Task: estimate the r2SCAN result for Mn₃ZnGa₂ (P4/mmm, #123).
Answer: quadrupole coupling size (Ga) 12.1 MHz and highest NQR line (Ga) 6.07 MHz

Q: What does r2SCAN give for ErRu₂Ge₂ (I4/mmm, #139)?
A: The quadrupole coupling size (Ge) is 30.0 MHz and the highest NQR line (Ge) is 5.01 MHz.

Task: estimate the r2SCAN+U result for Sr₆YCr(BO₃)₆ (R-3, #148).
Answer: quadrupole coupling size (B) 2.62 MHz and highest NQR line (B) 1.32 MHz

Task: estimate the r2SCAN result for Ca₂LaAl (P4mm, #99).
Answer: quadrupole coupling size (Al) 3.96 MHz and highest NQR line (Al) 1.19 MHz

Q: What does r2SCAN+rVV10 give for BaCaMgTe₃ (Cmcm, #63)?
A: The quadrupole coupling size (Ca) is 0.155 MHz, the highest NQR line (Ca) is 0.031 MHz, the field gradient Vzz (Mg) is -0.65 ×10²¹ V/m², the field gradient's asymmetry (Mg) is 0.68, the quadrupole coupling size (Mg) is 3.14 MHz and the highest NQR line (Mg) is 0.876 MHz.

Q: What does r2SCAN give for ordered Sc₅Sb₁.₅As₁.₅ (P-62m, #189)?
A: The quadrupole coupling size (As) is 31.1 MHz and the highest NQR line (As) is 15.6 MHz.

Task: estimate the r2SCAN result for Zr₂Ti₅Co₂Ni (P4/mbm, #127).
Answer: quadrupole coupling size (Co) 71.7 MHz, highest NQR line (Co) 15.3 MHz, field gradient Vzz (Ni) -0.33 ×10²¹ V/m², field gradient's asymmetry (Ni) 0.00, quadrupole coupling size (Ni) 1.28 MHz and highest NQR line (Ni) 0.641 MHz

Task: estimate the r2SCAN result for NbMoCo₆ (Pmm2, #25).
Answer: quadrupole coupling size (Mo) 0.638 MHz and highest NQR line (Mo) 0.176 MHz

Q: What does r2SCAN give for TiMnCo₂ (P4/mmm, #123)?
A: The quadrupole coupling size (Mn) is 3.97 MHz, the highest NQR line (Mn) is 1.19 MHz, the field gradient Vzz (Co) is -3.71 ×10²¹ V/m², the field gradient's asymmetry (Co) is 0.70, the quadrupole coupling size (Co) is 37.6 MHz and the highest NQR line (Co) is 7.65 MHz.

Q: What does r2SCAN+rVV10 give for C12H8Cl5NO (P-1)?
A: The quadrupole coupling size (N) is 3.61 MHz and the highest NQR line (N) is 2.82 MHz.

Task: estimate the r2SCAN result for Sc₄Pd₂AuGa (R-3m, #166).
Answer: quadrupole coupling size (Ga) 6.23 MHz and highest NQR line (Ga) 3.11 MHz

Q: What does r2SCAN give for Pd₆BiSb (P4/mmm, #123)?
A: The quadrupole coupling size (Sb) is 20.7 MHz and the highest NQR line (Sb) is 6.21 MHz.

Q: What does r2SCAN give for Ca₃Ni₂Cu₂P₄ (P-3m1, #164)?
A: The quadrupole coupling size (Cu) is 54.2 MHz and the highest NQR line (Cu) is 27.1 MHz.

Q: What does r2SCAN give for Pt5AlGe (P4/mmm)?
A: The quadrupole coupling size (Ge) is 5.77 MHz and the highest NQR line (Ge) is 0.962 MHz.

Task: estimate the r2SCAN+rVV10 result for NaCaAcBr₆ (P-31c, #163).
Answer: quadrupole coupling size (Ca) 0.213 MHz, highest NQR line (Ca) 0.046 MHz, field gradient Vzz (Ac) 10.2 ×10²¹ V/m², field gradient's asymmetry (Ac) 0.00, field gradient Vzz (Br) -8.80 ×10²¹ V/m² and field gradient's asymmetry (Br) 0.39

Q: What does r2SCAN give for Hf₂ZrAl (P4/mmm, #123)?
A: The quadrupole coupling size (Zr) is 3.59 MHz, the highest NQR line (Zr) is 1.08 MHz, the field gradient Vzz (Al) is 0.16 ×10²¹ V/m², the field gradient's asymmetry (Al) is 0.00, the quadrupole coupling size (Al) is 0.572 MHz and the highest NQR line (Al) is 0.172 MHz.

Q: What does r2SCAN give for Gd₂Ni₂Al (Immm, #71)?
A: The quadrupole coupling size (Ni) is 18.0 MHz, the highest NQR line (Ni) is 9.05 MHz, the field gradient Vzz (Al) is 1.83 ×10²¹ V/m², the field gradient's asymmetry (Al) is 0.69, the quadrupole coupling size (Al) is 6.48 MHz and the highest NQR line (Al) is 1.80 MHz.

Q: What does r2SCAN give for ScMgAl₂ (Cmcm, #63)?
A: The quadrupole coupling size (Mg) is 1.98 MHz, the highest NQR line (Mg) is 0.538 MHz, the field gradient Vzz (Al) is -1.14 ×10²¹ V/m², the field gradient's asymmetry (Al) is 0.54, the quadrupole coupling size (Al) is 4.03 MHz and the highest NQR line (Al) is 1.15 MHz.

Q: What does r2SCAN give for KCuAm₂S₄ (Cmcm, #63)?
A: The quadrupole coupling size (Cu) is 8.79 MHz and the highest NQR line (Cu) is 5.00 MHz.

Task: estimate the r2SCAN result for BaPd₂AsP (I4/mmm, #139).
Answer: quadrupole coupling size (As) 94.6 MHz, highest NQR line (As) 47.3 MHz, field gradient Vzz (P) -6.42 ×10²¹ V/m² and field gradient's asymmetry (P) 0.00

Task: estimate the r2SCAN result for PdPt₂Bi (Imma, #74).
Answer: quadrupole coupling size (Bi) 133 MHz and highest NQR line (Bi) 20.4 MHz

Q: What does r2SCAN give for TbCo4B4 (P42/nmc)?
A: The quadrupole coupling size (B) is 0.565 MHz and the highest NQR line (B) is 0.287 MHz.

Task: estimate the r2SCAN result for TiNi9Ge2 (P4/mmm).
Answer: quadrupole coupling size (Ge) 2.29 MHz and highest NQR line (Ge) 0.382 MHz

Q: What does r2SCAN give for ordered CuBSe₁.₅S₀.₅ (C2, #5)?
A: The quadrupole coupling size (B) is 0.076 MHz, the highest NQR line (B) is 0.044 MHz, the field gradient Vzz (S) is -11.4 ×10²¹ V/m², the field gradient's asymmetry (S) is 0.88, the quadrupole coupling size (S) is 19.2 MHz and the highest NQR line (S) is 10.7 MHz.

Q: What does r2SCAN give for CoNi₅Cu₂ (I4/mmm, #139)?
A: The quadrupole coupling size (Cu) is 0.499 MHz and the highest NQR line (Cu) is 0.249 MHz.

Task: estimate the r2SCAN result for Ba₂SrPt₂ (C2/m, #12).
Answer: quadrupole coupling size (Sr) 77.4 MHz and highest NQR line (Sr) 12.9 MHz

Task: estimate the r2SCAN+U result for Co2VO3(PO4) (Cm).
Answer: quadrupole coupling size (V) 10.9 MHz, highest NQR line (V) 2.30 MHz, field gradient Vzz (P) 3.13 ×10²¹ V/m² and field gradient's asymmetry (P) 0.28

Q: What does r2SCAN+rVV10 give for CaZn₂(BO₃)₂ (P-3, #147)?
A: The quadrupole coupling size (Zn) is 51.5 MHz, the highest NQR line (Zn) is 15.5 MHz, the field gradient Vzz (B) is 2.56 ×10²¹ V/m², the field gradient's asymmetry (B) is 0.00, the quadrupole coupling size (B) is 2.51 MHz and the highest NQR line (B) is 1.26 MHz.

Q: What does r2SCAN give for CaNiRhGe₂ (I-4m2, #119)?
A: The quadrupole coupling size (Ge) is 24.2 MHz and the highest NQR line (Ge) is 3.83 MHz.

Q: What does r2SCAN give for RbHfTiN₃ (Cmcm, #63)?
A: The quadrupole coupling size (Hf) is 886 MHz, the highest NQR line (Hf) is 189 MHz, the field gradient Vzz (Ti) is 0.32 ×10²¹ V/m², the field gradient's asymmetry (Ti) is 0.80, the quadrupole coupling size (Ti) is 1.90 MHz and the highest NQR line (Ti) is 0.379 MHz.

Q: What does r2SCAN give for CaCuSi (P-6m2, #187)?
A: The quadrupole coupling size (Cu) is 30.6 MHz, the highest NQR line (Cu) is 15.3 MHz, the field gradient Vzz (Si) is 1.63 ×10²¹ V/m² and the field gradient's asymmetry (Si) is 0.00.

Q: What does r2SCAN+rVV10 give for CsRbSnTeSe₂ (C2/m, #12)?
A: The quadrupole coupling size (Rb) is 5.24 MHz, the highest NQR line (Rb) is 2.90 MHz, the field gradient Vzz (Sn) is -12.2 ×10²¹ V/m², the field gradient's asymmetry (Sn) is 0.79, the field gradient Vzz (Te) is 61.2 ×10²¹ V/m² and the field gradient's asymmetry (Te) is 0.06.